Computed values

Within optB88-vdW//r2SCAN+rVV10, the reaction [C2H5O]* + HfCl4 → Cl* + [C2H5O]HfCl3 at a full inhibitor layer of ethanol (bound by EtOH → C2H5O* + ½ H2; 5.7 per nm²) on bare Ru(0001) (1.57 nm² cell) (remark: not checked against measurements; the separated products may be too high) is found to have a reaction energy including product desorption, relative to the separated reactants of -0.06 eV.